{"formula": "m-HfO2", "case": "interstitial B, net spin 0 μB at charge +1 and 1 μB at charge 0", "xc": "r2SCAN", "remark": "one charge is never the lowest (negative U); from an extrapolated curve; such values missed their lab check", "relaxation energy (charge 0, from the geometry of charge +1) [eV]": 1.00, "Huang Rhys factor (charge 0, from the geometry of charge +1)": 25}
{"formula": "non-crystalline In–Ga–Zn oxide with [In]:[Ga]:[Zn] = 3:1:1", "case": "O atom (bonded to 3 In and 1 Ga; 3.34 Å from the defect) at interstitial H (charge -1; as H on metal; nearest metals Zn at 1.7 Å, In at 1.9 Å, In at 3.0 Å, In at 3.3 Å and Ga at 3.4 Å)", "xc": "HSE06 on r2SCAN geometries", "remark": "such values missed their lab check; a learned potential made the glass; usually not the lowest form at this charge", "quadrupole coupling C_Q of ¹⁷O [MHz]": 2.21}
{"formula": "Ga2O3 in the amorphous state", "case": "O atom (bonded to 3 Ga; 2.20 Å from the defect) at interstitial H (charge +1; as a hydroxyl; nearest metals Ga at 2.5 Å, Ga at 2.6 Å, Ga at 2.6 Å, Ga at 3.2 Å and Ga at 3.3 Å)", "xc": "LAK on r2SCAN geometries", "remark": "such values missed their lab check; a learned potential made the glass", "quadrupole coupling C_Q of ¹⁷O [MHz]": 4.36}
{"formula": "InP", "case": "Au incorporated on the In sublattice, net spin 3 μB at charge +1 and 2 μB at charge 0", "xc": "HSE06", "remark": "the spin is unsure; such values missed their lab check", "emission width at 0 K (electron capture at charge +1) [eV]": 0.12}
{"formula": "complexation reaction [CrF3(H2O)3] + F⁻ ⇌ [CrF4(H2O)2]⁻ + H2O in aqueous solution", "xc": "ωB97M-V/SMD//B3LYP-D4 with 12 explicit outer waters", "remark": "this method missed its lab check; the method's mean absolute error on like measurements is 1.8 log units", "log10 of the binding constant at 25 °C": 1.8, "standard Gibbs energy of reaction at 25 °C [kJ/mol]": -10.5}
{"formula": "atomic Cl adsorbed on Mo/Si-terminated tetragonal MoSi2(110)", "xc": "optB88-vdW//rev-vdW-DF2", "remark": "the same calculation in rev-vdW-DF2 missed its lab check", "adsorption energy (negative if bound) [eV]": -3.72, "formation energy (against HCl(g) and H2(g)) [eV]": -1.52}
{"formula": "cubic diamond (C)", "case": "interstitial Si, neutral, 2 unpaired electrons", "xc": "r2SCAN + T-matrix and Boltzmann transport", "remark": "this method missed its lab check; leaves out scattering by the defect's spin or reorientation; rough, as it's largely extrapolated to long waves", "lattice thermal conductivity at 300 K (1e21 defects/cm³) [W/(m K)]": 178}
{"formula": "the first intermediate in the aqueous cleavage of the Si-H bond of Si(NH2)3-H (a cluster model of hydrogen-rich nitride or polysilazane) by water", "case": "3 further explicit waters, in pure water, associative path; at this point: adduct", "xc": "B3LYP-D4/C-PCM", "Si-H distance (bond to the leaving group) [Å]": 1.489, "Si-O distance (new bond) [Å]": 1.751, "angle between the new bond and the bond to the leaving group [degrees]": 97}
{"formula": "the gas-phase dissociative electron attachment e⁻ + CoH(CO) → Co(CO) + H⁻", "xc": "ωB97M-V//ωB97X-D3(BJ)", "remark": "not checked against measurements; spin-contaminated", "thermochemical threshold energy at 0 K [eV]": 2.30}
{"formula": "β-ZrF4(100) with one ZrF4 adunit", "case": "ligand transfer F* + Al(CH3)3 → CH3* + AlF(CH3)2, which hands CH3 to the added Zr atom (originally bonded to 6 F), 1.54 nm² cell", "xc": "HSE06-D3(BJ)//r2SCAN+rVV10", "remark": "r2SCAN+rVV10 missed its lab check on barriers; a lower path may exist; the product has a lower form", "overall barrier (largest rise from any state to a later one, desorption included) [eV]": 2.42}
{"formula": "gas-phase ion-pair formation e⁻ + Rh(Me-amd)(cod) → Rh(Me-amd)⁻ + cod⁺ + e⁻", "case": "Me-amd: N,N'-dimethylacetamidinato, cod: 1,5-cyclooctadiene", "xc": "ωB97M-V//ωB97X-D3(BJ)", "remark": "not checked against measurements; a ground state's spin is unsure", "thermochemical threshold energy at 0 K [eV]": 11.81}
{"formula": "TiN(100) (clean surface)", "case": "reaction C6H9* + H2O → hexyne + OH* at a full inhibitor layer of 3-hexyne (bound by hexyne → C6H9* + ½ H2; 2.8 per nm²), 1.78 nm² cell, gas at 10 Pa", "xc": "transition-state theory on r2SCAN+rVV10", "remark": "this method missed its lab check on layers' densities and losses", "Arrhenius activation energy of the reaction from the adsorbed state (250 °C) [eV]": 0.50, "log10 of the prefactor of the reaction from the adsorbed state in s⁻¹ (250 °C)": 12.9, "log10 of the rate constant of the reaction from the adsorbed state in s⁻¹ (250 °C)": 8.0, "log10 of the reverse rate constant in s⁻¹ (250 °C)": 5.0, "Arrhenius activation energy of desorption of the gaseous product (250 °C) [eV]": 1.14, "log10 of the prefactor of desorption of the gaseous product in s⁻¹ (250 °C)": 18.1}
{"formula": "low-density amorphous structure of InGaZnO4 at 5.53 grams per cubic centimetre", "case": "Zn atom (bonded to 4 O; 2.89 Å from the defect) at interstitial H (charge -1; as a hydroxyl; nearest metals Ga at 2.2 Å, Zn at 2.4 Å, In at 2.7 Å, Ga at 2.8 Å and Zn at 2.9 Å)", "xc": "r2SCAN", "remark": "such values missed their lab check; a learned potential made the glass; metals trap two of the electrons, and in HSE06 such forms are almost never as stable as charge +1; includes a lasting rearrangement of the glass", "quadrupole coupling C_Q of ⁶⁷Zn [MHz]": 35.6, "field-gradient asymmetry η": 0.60}
{"formula": "zinc-blende CdS", "sg": "F-43m", "case": "interstitial Cr, in the growth that favours it most, with chemical potentials relative to the elements of -0.35 eV for Cr", "xc": "r2SCAN with HSE06 band edges", "remark": "a lower state may be missing; an unsure finite-size correction; not checked against measurements", "formation energy with Fermi level at valence band top (charge +3) [eV]": -1.35}
{"formula": "gaseous SiH2(OH)2⁺", "case": "doublet, cation of: dihydroxysilane", "xc": "ωB97X-D3(BJ)", "Si-H distance (center to ligand) [Å]": 1.564, "Si-O distance (center to ligand) [Å]": 1.574, "H-Si-H angle [degrees]": 76, "smallest H-Si-O angle [degrees]": 110, "largest H-Si-O angle [degrees]": 111, "O-Si-O angle [degrees]": 128}
{"formula": "single gas-phase pair of neutral Ti and Ba atoms", "case": "lowest electronic state found, head-on collision, by centre-of-mass energy", "xc": "scalar-relativistic ωB97M-V", "remark": "not checked against measurements", "distance of closest approach (at 1 eV) [Å]": 2.287, "distance of closest approach (at 3 eV) [Å]": 2.014, "distance of closest approach (at 10 eV) [Å]": 1.728, "distance of closest approach (at 30 eV) [Å]": 1.447, "distance of closest approach (at 100 eV) [Å]": 1.138, "distance of closest approach (at 300 eV) [Å]": 0.871}
{"formula": "process AlH3(AsH3)(g) + e⁻ → AlH2(AsH3)(g) + H⁺(g) + 2e⁻", "xc": "ωB97M-V//ωB97X-D3(BJ)", "remark": "not checked against measurements", "thermochemical threshold energy at 0 K [eV]": 17.14}
{"formula": "the reaction MoF6* + Si* → MoF5* + SiF* on Si-terminated Mo3Si(110)", "xc": "optB88-vdW//rev-vdW-DF2", "remark": "the same calculation in rev-vdW-DF2 missed its lab check", "activation barrier from the separately adsorbed reactants [eV]": 0.78}
{"formula": "zinc-blende SiGe", "sg": "F-43m", "case": "vacancy on the Si sublattice complexed with interstitial H, an ordered alloy, charge -2, spin 1/2, about Cs symmetry, nucleus: Si with 4 Ge at 2.41 to 2.47 Å, 2.47 Å from the atom with the most spin, mean of 2 alike", "xc": "r2SCAN on HSE06 geometries", "net spin on the atom (in its Voronoi cell) [electrons]": 0.067}
{"formula": "hydroxylated α-quartz SiO2(0001) with 9.7 geminal silanols per nm²", "case": "etch step (*O)2SiF2 + HF(g) → (*O)SiF3 + *OH (HF breaking the Si-O back bond, with a neighbouring group of the surface as the proton's relay), 1.44 nm² cell", "xc": "r2SCAN+rVV10", "remark": "the saddle covers only a later part of the step", "Si-F distance at the transition state (a bond that the reaction forms) [Å]": 1.66, "O-H distance at the transition state (a bond that the reaction forms, shorter of two) [Å]": 1.00, "O-H distance at the transition state (a bond that the reaction forms, longer of two) [Å]": 1.82, "F-H distance at the transition state (a bond that the reaction breaks) [Å]": 1.58, "O-H distance at the transition state (a bond that the reaction breaks) [Å]": 1.00, "Si-O distance at the transition state (a bond that the reaction breaks) [Å]": 1.74}
{"formula": "hexagonal Ti5Si3", "sg": "P6_3/mcm", "case": "Al incorporated on the Si sublattice", "xc": "PBEsol on r2SCAN geometries", "remark": "not checked against measurements", "solution energy (against bulk Al and bulk Si) [eV]": 1.57}
{"formula": "GaP", "case": "Mo incorporated on the Ga sublattice, charge -1, no free-carrier scattering", "xc": "r2SCAN + T-matrix and Boltzmann transport", "remark": "this method missed its lab check on dopants that give free carriers; the defect's scattering is probably a little low", "lattice thermal conductivity at 300 K (1e17 defects/cm³) [W/(m K)]": 104, "lattice thermal conductivity at 300 K (1e18 defects/cm³) [W/(m K)]": 103, "lattice thermal conductivity at 300 K (1e19 defects/cm³) [W/(m K)]": 100, "lattice thermal conductivity at 300 K (1e20 defects/cm³) [W/(m K)]": 80.8, "lattice thermal conductivity at 300 K (1e21 defects/cm³) [W/(m K)]": 40.2}
{"formula": "perovskite-phase SrZrO3", "case": "(111) film at +2% biaxial strain, space group P21/c, pseudocubic axes a ≤ b ≤ c", "xc": "PBEsol on r2SCAN+rVV10 geometries", "remark": "this method missed its lab check", "optical permittivity along a": 4.68, "optical permittivity along b": 4.68, "optical permittivity along c": 4.66}
{"formula": "a free-standing (101) film of 5 cation layers cut from tetragonal (P42/nmc) ZrO2", "case": "indexed on a 3.6 × 3.6 × 5.2 Å cell, with 4 H2O taken up on each face per 45 Å² cell", "xc": "r2SCAN on r2SCAN+rVV10 geometries", "remark": "not checked against measurements", "energy relative to the bulk monoclinic (P21/c) phase and free H2O at 0 K [meV per cation]": -11.8, "energy of the crystal that it was cut from relative to the bulk monoclinic (P21/c) phase [meV per cation]": 79.8}